2H-MoTe2 in P63/mmc, Ag on Mo's site
functional: r²SCAN+rVV10
remark: this charge state isn't settled
nearest-neighbour Ag–Te distance, charge state +2: 2.76 Å
Ag off-site displacement, q = +2: 0.02 Å

amorphous indium gallium oxide with an atomic In:Ga ratio of 1:1, In atom (bonded to 6 O at 2.05 to 2.44 Å), quenched sample no. 6, free of defects
functional: LAK on r²SCAN geometries
remark: such values missed their lab check, which had only other elements; a learned potential made the glass
QCC C_Q for In-115: 334 MHz

Ni-Al compound Ni2Al3 in P-3m1, B at a vacancy trap on the Al sublattice, most favorable of the nonequivalent Al sites, B surrounded by 6 Ni and 6 Al atoms
functional: r²SCAN
shortest B-Ni interatomic distance: 2.25 Å
shortest B-Al interatomic distance: 2.88 Å
d(B–V_Al) with the vacancy at the nearest ideal Al site: 0.00 Å

Mg-substituted 4H-SiC (P63mc, 2.78% of C atoms replaced, dopant density 1.3×10²¹ cm⁻³), periodic array of neutral dopants, site beside 4 Si (quasi-cubic), at the undoped r2SCAN lattice, site symmetry 1, no spin-orbit coupling
functional: TASK on r²SCAN geometries
remark: not checked against measurements; another form is close in energy, and other methods may prefer it; one dopant per cell can't show mixed charge states
number of free charge carriers in the host bands per impurity atom: 0.00

α-cristobalite SiO2(101) with a single-silanol density of 4.9 nm⁻², band of the umbrella of CH3 bonded to N (6 modes per cell) at the reacting site after the step Zn-O-H* + Hf(NMe2)4 → Zn-O-Hf(NMe2)3* + HNMe2 (earlier: ZnMe2 binds at O-H and loses Me as CH4, then H2O replaces the grafted group's Me with OH, releasing CH4), 1.6 nm² supercell
functional: PBEsol
remark: not checked against measurements; the product may have lower forms
IR intensity per cell with the field normal to the surface: 1.9 km/mol

molybdenum silicide MoSi2 in I4/mmm, complex of one Mo atom on an Si site and one Si vacancy
functional: RPBE
remark: the same calculation in r2SCAN missed its lab check on diffusion in compounds; uses lower magnetic states in which it wasn't relaxed; may not be converged with the cell's size
sum of defect formation energy and basal-plane migration barrier, stoichiometric crystal at 300 °C: 6.32 eV

monoclinic HfO2, scandium atom occupying a hafnium lattice site complexed with copper at an interstitial site, +1 charge state, S = 1/2, symmetry close to C1
functional: PBEsol on HSE06 geometries
total spin-up minus spin-down population of the Cu atoms: 0.52 electrons
total spin-up minus spin-down population of the Hf atoms: 0.00 electrons
total spin-up minus spin-down population of the O atoms: 0.48 electrons
total spin-up minus spin-down population of the Sc atoms: -0.01 electrons

aluminum antimonide AlSb in F-43m, palladium at an interstitial site
functional: r²SCAN+rVV10
Bader charge on Pd for defect charge state q = 0: -0.89 e